We ran a mean-field microkinetic model on r²SCAN+rVV10//rev-vdW-DF2 (worse than guessing on published processes) on thermal ALD of TiSi2 on Si-terminated C54-TiSi2(111) from TiI4, then SiH4 (doses: 10 Pa for 2 s then 100 Pa for 10 s, with 5 s purges) (remark: this model missed its lab check; some by-products' volatility is assumed; saturation is unsure, as dense layers rebuild the surface; no growth of TiSi2; that may be false, as this functional puts deposition too far uphill) and found that its net Si loading per cycle at T = 400 °C is 0.21 atoms/nm² and its net Ti loading per cycle at T = 400 °C is 0.11 atoms/nm².
When WOF4/SiHCl3/H2 thermal ALD of WSi2 (dosed in that order) on Si-terminated t-WSi2(112) (t = tetragonal) (doses: 10 Pa for 2 s then 100 Pa for 10 s then 100 Pa for 10 s, with 5 s purges) is calculated with a mean-field microkinetic model on RPBE//rev-vdW-DF2 (worse than guessing on published processes) (remark: this model missed its lab check; some by-products' volatility is assumed; saturation is unsure, as dense layers rebuild the surface; no growth of WSi2; that may be false, as this functional puts deposition too far uphill), the net Si loading per cycle at T = 100 °C is 0.00 atoms/nm², the net W loading per cycle at T = 100 °C is 0.00 atoms/nm², the net Si loading per cycle at T = 200 °C is 0.00 atoms/nm², the net W loading per cycle at T = 200 °C is 0.00 atoms/nm², the net Si loading per cycle at T = 300 °C is 0.00 atoms/nm² and the net W loading per cycle at T = 300 °C is 0.00 atoms/nm².